DFT results

formula	symmetry	system	theory	remark	result
Rb2ZnP2Se6	P-1	Sb substituting for Se (site 5 of 6), 1 in 24	SCAN+rVV10	doubtful: it includes the strain energy of another functional's geometry	energy of substitution 1.90 eV
Na2RbSbO4	I-42m	(100) slab, 11.9 Å film	DFT-HSE06	-	computed minimum direct band gap 4.178 eV
Ga2S3 (gallium sesquisulfide)	Cm	(010) slab, 7.3 Å film	HSEsol	doubtful: it includes the strain energy of another functional's geometry	surface energy per unit area 0.35 J m⁻²
AlY3C3	Pmma	-	r2SCAN+SOC	-	D(E) averaged from about 0.4 eV below to about 0.4 eV above E_F 0.289 states/eV per atom
CsCl-type RuTi	-	Nb at the Ru position (Nb_Ru), 1 in 16	DFT-r2SCAN	-	energy of substitution 2.17 eV
AlFe4Hf5	P4/mmm	(110) slab, 8.8 Å film	DFT-r2SCAN	doubtful	surface energy per unit area 2.06 J m⁻²
V4MnIr5	P4/mmm	-	SevenNet-l3i5 (machine-learned potential)	-	formation energy per atom -0.48 eV per atom
Ag8Cu	-	(001) film, about 11 Å thick ({311} on the underlying cubic axes), with Zn for the outermost Ag	AM05	-	E_vac − E_F 3.86 eV
L12 Ni3Pt	-	(111) slab, 8.3 Å film	DFT-PBEsol	-	D(E) averaged from about 0.2 eV below to about 0.2 eV above E_F 1.706 states/eV per atom; spin polarization near E_F -69.29 %; largest on-site spin moment 0.718 Bohr magnetons; E_MCA (positive: easy axis, negative: easy plane) 0.048 meV atom⁻¹; areal magnetocrystalline anisotropy energy density of the film (easy axis positive) 0.545 mJ/m²; orbital magnetic moment of the most magnetic element 0.032 Bohr magnetons
CuC2NH2Br	P-1	atomically thin sheet, 2 layers	TASK	-	electron affinity (EA) 3.29 eV
AuPtCa4	-	(101)-oriented slab, about 12 Å thick ({111} on the underlying cubic axes), with Y for the outermost Ca	DFT-HSE06	-	D(E) averaged from about 0.2 eV below to about 0.2 eV above E_F 0.774 states/eV per atom
CaMgAuIn	Cmc21	(110) surface, 8.2 Å film	DFT-PBEsol	-	surface energy per unit area 1.06 J m⁻²